| compound | symmetry | method | bulk elastic modulus [GPa] |
|---|---|---|---|
| Ra2Cu4AsP3 | Amm2 | PET-MAD-S 1.6 (machine-learned potential) | 55 |
| AgLa2Sc | #99 | DFT-HSE06 | 37 |
| In2RbSe4Tl | #187 | DFT-PBEsol | 43 |
| Cs2GeCl5Br | I4mm | HISS | 10 |
| AuC4N4Rb3 | #161 | PET-OMat-S (machine-learned potential) | 17 |
| Ga3Al2P2N3 | R3m | DFT-PBEsol | 124 |
| Cr3WSi8 | C222 | SevenNet-l3i5 (machine-learned potential) | 166 |
| MoSnO4 | P213 | DFT-PBEsol | 20 |
| C6Hf3NbTa2 | #164 | PET-OMAD-S (machine-learned potential) | 263 |
| AuO2Sc | #166 | BEEF-vdW | 129 |
| HfMo3C2N2 | P3m1 | DFT-PBEsol | 330 |
| K2Rb2SeTe | #160 | DFT-PBEsol | 15 |